Computed values

| Compound | Symmetry | System | Method | Result |
|---|---|---|---|---|
| orthorhombic TeSe | P2$_{1}$2$_{1}$2$_{1}$ | (001) facet, 5.6 Å film | DFT (PBEsol) | mean distance to the closest neighbouring atom 2.520 Å; film thickness (nucleus to nucleus) 4.342 Å; closest atom–atom distance 2.508 Å |
| Au3Ag2 | I4/mmm | (110) surface, 8.1 Å film | DFT (r2SCAN) | mean distance to the closest neighbouring atom 2.865 Å; film thickness (nucleus to nucleus) 6.221 Å; closest atom–atom distance 2.837 Å |
| tetragonal VNiGa | I4mm | (110) facet, 3.8 Å film | DFT (r2SCAN) | mean distance to the closest neighbouring atom 2.391 Å; film thickness (nucleus to nucleus) 2.301 Å; closest atom–atom distance 2.369 Å |
| wolframite-type iron(II) molybdate | P2/c | (001) facet, 4.9 Å film | DFT (r2SCAN) | mean distance to the closest neighbouring atom 1.794 Å; film thickness (nucleus to nucleus) 4.340 Å; closest atom–atom distance 1.762 Å |
| W4Ni3 | Cm | (010) surface, 6.6 Å film | DFT (r2SCAN) | mean distance to the closest neighbouring atom 2.487 Å; film thickness (nucleus to nucleus) 5.264 Å; closest atom–atom distance 2.378 Å |
| tetragonal TaCu$_{2}$Zn$_{3}$ | P4/mmm | (110) facet, 6.0 Å film | DFT (r2SCAN) | mean distance to the closest neighbouring atom 2.536 Å; film thickness (nucleus to nucleus) 4.273 Å; closest atom–atom distance 2.473 Å |
| RbK2PtO4(100) surface | I-4m2, no. 119 | slab thickness = 12.7 Å | DFT (r2SCAN) | mean distance to the closest neighbouring atom 2.184 Å; film thickness (nucleus to nucleus) 11.62 Å; closest atom–atom distance 1.838 Å |
| rhombohedral ScBr$_{3}$ (scandium bromide) | R$\bar{3}$ | isolated sheet, 2 layers | r2SCAN+D3(BJ) | mean distance to the closest neighbouring atom 2.647 Å; height difference Δz between the highest and lowest atoms 9.341 Å; average interlayer spacing 6.291 Å |
| rhombohedral Rh$_{2}$Co$_{3}$ | R$\bar{3}$m | (10$\bar{1}$1) facet, 8.9 Å film | DFT (r2SCAN) | mean distance to the closest neighbouring atom 2.459 Å; film thickness (nucleus to nucleus) 8.450 Å; closest atom–atom distance 2.363 Å |
| LaFeF6 | Fm-3m | (001) surface, 12.8 Å film | hybrid DFT (HSE06) | mean distance to the closest neighbouring atom 1.973 Å; film thickness (nucleus to nucleus) 12.27 Å; closest atom–atom distance 1.793 Å |
| tetragonal Ta$_{4}$Pt$_{5}$Zn | P4/mmm | (101) facet, 8.3 Å film | DFT (r2SCAN) | mean distance to the closest neighbouring atom 2.695 Å; film thickness (nucleus to nucleus) 7.842 Å; closest atom–atom distance 2.623 Å |
| tetragonal RuO$_{2}$ (ruthenium dioxide) | P4$_{2}$/mnm | (110) facet, 12.6 Å film | DFT (r2SCAN) | mean distance to the closest neighbouring atom 1.919 Å; film thickness (nucleus to nucleus) 11.93 Å; closest atom–atom distance 1.861 Å |
| monoclinic BaCuBSe$_{3}$ | C2/m | (100) facet, 10.3 Å film | DFT (PBEsol) | mean distance to the closest neighbouring atom 2.230 Å; film thickness (nucleus to nucleus) 9.964 Å; closest atom–atom distance 1.900 Å |
| ScRu$_{2}$Bi | - | (110)-oriented film, about 9 Å thick, with Cu for the outermost Ru | DFT (PBEsol) | mean distance to the closest neighbouring atom 2.729 Å; height difference Δz between the highest and lowest atoms 7.279 Å; distance from a substituted site to the nearest host atom in the film 2.676 Å |
| tetragonal RuCuAl$_{4}$ | P4/mmm | (101) facet, 13.4 Å film | DFT (PBEsol) | mean distance to the closest neighbouring atom 2.469 Å; film thickness (nucleus to nucleus) 11.34 Å; closest atom–atom distance 2.411 Å |
| NiTa2O6 | P42/mnm | (100) surface, 9.5 Å film | hybrid DFT (HSE06) | mean distance to the closest neighbouring atom 1.912 Å; film thickness (nucleus to nucleus) 9.165 Å; closest atom–atom distance 1.802 Å |